DFT results

| Compound | Space group | Case | Theory | Remark | Result |
|---|---|---|---|---|---|
| gas-phase ligand exchange between WO2Cl2 and BBr3 to form WO2BrCl and BBr2Cl | - | - | PBE0-D3(BJ)//ωB97X-D3(BJ) | not checked against measurements | H(TS) − ΣH(isolated starting reactants) at 298 K for step 1 of 2 on the singlet path 27.6 kJ mol⁻¹ |
| substitutional Ga on an Si site near the amorphous SiO2/amorphous InGaZnO4 interface | - | 5.7 Å into the amorphous SiO2 from interface 2, at a site bonded to 4 O | TASK | one site in one model; involves a charge at which the stack's own anions bond to each other; the same calculation in HSE06 missed its lab check | U_eff = E(q+1) + E(q−1) − 2E(q) at q = 0 -0.25 eV |
| non-crystalline In–Ga–Zn oxide with [In]:[Ga]:[Zn] = 1:4:1 | - | O atom (bonded to 1 In and 2 Ga at 1.87 to 2.10 Å), defect-free, quenched sample 6 | r2SCAN | such values missed their lab check; a learned potential made the glass | oxygen-17 quadrupolar coupling C_Q 6.68 MHz; asymmetry ηQ of the quadrupole coupling tensor 0.20 |
| iridium (Ir) | No. 225 | (7 7 -1) surface plane, unreconstructed, vicinal to (110) | LDA on rescaled PBEsol geometries | not checked against measurements | work function φ 5.33 eV |
| molybdenum monocarbide (MoC) | No. 187 | vacancy-assisted La migration, on Mo's site, paired with a vacancy of Mo, rich limits set by the pure elements or spontaneous vacancies, ignoring other compounds | PBEsol on r2SCAN geometries | the same calculation in r2SCAN missed its lab check; diffusion in real samples may be far faster | activation energy of diffusion with equilibrium vacancies, Mo-rich 8.05 eV; activation energy of diffusion with equilibrium vacancies, C-rich 7.60 eV |
| a-In-Ga-O (cation ratio In:Ga = 1:1) | - | O atom (neighbours Ga at 1.83 Å (which has 5 O), Ga at 1.88 Å (5 O), Ga at 1.99 Å (6 O); 2.65 Å from the defect) at interstitial H (charge -1; as H on metal; nearest metals Ga at 1.5 Å, In at 2.3 Å, Ga at 3.2 Å, In at 3.3 Å and Ga at 3.3 Å) | LAK on r2SCAN geometries | such values missed their lab check; a learned potential made the glass; usually not the lowest form at this charge | oxygen-17 quadrupolar coupling C_Q 4.13 MHz; asymmetry ηQ of the quadrupole coupling tensor 0.70 |
| gaseous TeH(NEt2) | - | name: (diethylamido)hydridotellurium | ωB97M-V//ωB97X-D3(BJ) | not checked against measurements; the ion is at best metastable | IE_ad 7.31 eV |
| α-quartz SiO2(10-10) with 7.6 vicinal silanols per nm² | - | ordered monolayer of the silanetriol C6H8O3Si (O-H* + R-Si(OH)3 → O-Si(OH)2R* + H2O, R = phenyl), 3.82 molecules per nm², 2 per cell | optB88-vdW on rev-vdW-DF2 geometries | this kind of calculation missed its lab check; such changes were mostly too negative; the silanes aren't cross-linked | work function shift ΔΦ on coating (vacuum-level step, excluding band bending) -0.70 eV |
| the reaction W(C6H6)* + O* → W* + cyclo[CH(O)CHCHCHCHCH]* on W(110) | - | - | harmonic transition-state theory on r2SCAN+rVV10//rev-vdW-DF2 | the same calculation in rev-vdW-DF2 missed its lab check on barriers; an adsorbate's ring lies on the surface, and has nearly left its metal; the barrier may be far too high, as the path may not begin at the reactant's lowest pose; only an estimate, as no saddle converged | log10 of the forward rate coefficient in s⁻¹ per surface site at 200 °C, for unit coverages of the reactants -15.8; log10 of the forward rate coefficient in s⁻¹ per surface site at 300 °C, for unit coverages of the reactants -10.8; log10 of the forward rate coefficient in s⁻¹ per surface site at 400 °C, for unit coverages of the reactants -7.2 |
| reactant complex of the gas-phase ligand exchange Ni(EtCp)2 + Al(CH3)3 → Ni(EtCp)(CH3) + Al(EtCp)(CH3)2 | - | triplet | ωB97X-D3(BJ) | - | entropy with respect to the infinitely separated reactants (298 K, 1 bar) -186.5 J/(mol K); Hirshfeld fragment charge (first reactant) 0.25 e; Nα − Nβ on the first reactant fragment 1.97 |
| a-Ga-Zn-O (cation ratio Ga:Zn = 5:1) | - | Ga atom (bonded to 5 O; 3.83 Å from the defect) at an O vacancy holding two H (charge 0; as two H on metals; the missing O was bonded to 3 Ga; nearest metals Ga at 1.8 Å, Ga at 2.1 Å, Ga at 2.2 Å, Ga at 3.1 Å and Zn at 3.4 Å) | LAK on r2SCAN geometries | such values missed their lab check; a learned potential made the glass; the sign means little, as η is near 1 | ⁷¹Ga C_Q 9.0 MHz |
| vacuum-separated ZrO2 (100) slab containing 6 cation planes and constructed from the nonpolar orthorhombic structure (space group Pbcn) | - | indexed on a 5.0 × 5.6 × 5.2 Å cell, with 1 HF taken up on each face per 29 Å² cell | r2SCAN+rVV10 | not checked against measurements; the Pbcn crystal isn't quite a minimum; the bare film is only metastable; sensitive to the arrangement of H | ionisation potential shift relative to the clean slab (measured from the bulk valence band maximum, averaged over the two faces) 0.57 eV |
| C-doped BAs (F-43m, 5.7×10²⁰ cm⁻³, 1.56% of As sites substituted) | - | periodic array of neutral dopants, at the undoped r2SCAN lattice, no spin-orbit coupling | HSE06 on r2SCAN geometries | not checked against measurements | distance of EF below the VB edge 0.248 eV; E_CBM − EF 2.045 eV |
| monoclinic (P21/c) HfO2 with Al on 6.25% of the cation sites, Gd on 6.25% of the cation sites and compensating vacancies on 3.12% of the O sites | - | stress-free, one quasi-random Hf28Al2Gd2O62 cell | PBEsol | not checked against measurements | shortest cell edge in the pseudocubic setting 5.124 angstrom; intermediate pseudo-cubic cell parameter 5.140 angstrom; longest pseudocubic lattice constant 5.320 angstrom |
| hydroxyl-covered MgO(111) bearing 13.1 bridge-bonded OH per nm² | - | C atom (in C5H5MgO3; bonded to H, O and 2 C; one of 2 alike) of the adsorbed product of the step O-Mg(C5H5)* + O3 → O-Mg(C5H5O3)* (earlier: MgCp2 binds at O-H and loses Cp as CpH), coverage 1.09 per nm² | r2SCAN+rVV10 | the product may have lower forms | r(C-H) 1.10 angstrom; r(C-O) 1.44 angstrom; d_min(C–C) 1.50 angstrom; longest C–C bond length 1.57 angstrom; z − z(top heavy atom of the adsorbate-free surface) 3.1 angstrom |
| first transition state in the aqueous cleavage of the Ge-Ge bond of Ge(OH)2F-GeH3 (a cluster model of germanium) by water | - | 3 further explicit waters, in pure water, associative path; at this point: Ge-O forms and 2 H transfers | ωB97M-V/SMD//B3LYP-D4 | - | Wiberg bond index (WBI) for the Ge-Ge bond to the departing group 0.90; intrinsic atomic orbital (IAO) charge on the Ge center 1.37 e; IAO atomic charge on the departing Ge atom 0.25 e; Wiberg index for the partially formed Ge-O bond 0.49 |
| a-Ga2O3 | - | Ga atom (bonded to 4 O and 1 H; to 5 O without the defect; 2.02 Å from the defect) at an O vacancy holding one H (charge +1; as H on metal; the missing O was bonded to 3 Ga; nearest metals Ga at 2.0 Å, Ga at 2.0 Å, Ga at 2.2 Å, Ga at 3.1 Å and Ga at 3.3 Å) | r2SCAN | not checked against measurements; a learned potential made the glass; without the cell's charged background, about 0.2 eV higher per unit of positive charge; with the core hole its sign may differ | ΔEB(Ga 1s, initial state) with respect to the pristine-film Ga average 0.58 eV; Ga 1s binding energy shift without final-state effects, relative to the same atom in the absence of the defect 0.69 eV |
| reaction SiFI3* → SiFI2* + I* on Si-terminated ZrSi2(021) (axes c < a < b) | - | - | harmonic transition-state theory on RPBE//rev-vdW-DF2 | the saddle is mainly another motion than the bond's breaking; the reactant is unbound in this method, so this means little | log₁₀ of the forward rate constant kf (s⁻¹) at 200 °C 10.9; log₁₀ of the forward rate constant kf (s⁻¹) at 300 °C 11.1; log₁₀ of the forward rate constant kf (s⁻¹) at 400 °C 11.3 |
| m-hafnium oxide | - | In-Cu pair (In_Hf–Cu_i), in its lowest form at each charge | r2SCAN | not checked against measurements | relaxation volume (charge state +1, electron reservoir at the VBM) 9.2 Å³; relaxation volume ΔV_rel of the +1 charge state, Fermi energy at the conduction band edge 10.1 Å³ |
| zirconium nitride (ZrN) | No. 225 | free-standing (100) slab, 0.23 nm thick,, 1 atomic layer | r2SCAN | magnetic here, unlike the bulk, perhaps spuriously; functionals differ widely on its moments; another spin state competes | maximum atomic magnetic moment 0.46 μ_B; min. on-site moment μ_min (negative if antiparallel to μ_max) -0.05 μ_B; sum of local magnetic moments per 2-atom cell 0.41 μ_B |
| amorphous In-Ga-Zn oxide (In:Ga:Zn = 2:3:1) | - | Ga atom (bonded to 5 O; 3.93 Å from the defect) (the lower in coupling of 2 such) at an O vacancy holding one H (charge +1; as H on metal; the missing O was bonded to 2 Ga and 1 Zn; nearest metals Ga at 1.7 Å, Ga at 1.7 Å, Zn at 2.6 Å, Ga at 3.5 Å and Zn at 3.5 Å) | r2SCAN | such values missed their lab check; a learned potential made the glass; includes a lasting rearrangement of the glass | ⁷¹Ga C_Q -22.6 MHz; asymmetry ηQ of the quadrupole coupling tensor 0.42 |
| balanced reaction 5 TiI4 + 23 SiH3N(CH3)2 → Ti5Si3 + 23 CH3NCH2 + 20 SiH3I + 16 H2 (solid Ti5Si3, all other species gaseous) | - | - | ωB97M(2) with measured sublimation enthalpies and rev-vdW-DF2's formation energy of the solid | the same calculation in ωB97M-V missed its lab check | reaction enthalpy at 298 K 33.68 eV |
| CdSe:Ga (wurtzite, P6₃mc) with Ga replacing 2.78% of the Cd atoms (4.9×10²⁰ cm⁻³) | - | periodic array of neutral dopants, at the undoped r2SCAN+rVV10 lattice, no spin-orbit coupling | r2SCAN | not checked against measurements | height of the Fermi level above the conduction band bottom in the undoped crystal with the same free-electron density and a uniform neutralising background 1.100 eV |
| reaction [B(C2H3O2)(OH)2] + C2H4O2 ⇌ [B(C2H3O2)2(OH)(H2O)] in aqueous solution | - | ligand, in any protonation state: acetate | ωB97M-V/C-PCM//B3LYP-D4 with no outer waters | not checked against measurements, and ωB97M-V/SMD's mean absolute error on binding constants is 9.3 log units | logarithmic equilibrium constant log K at 25 °C -7.5 |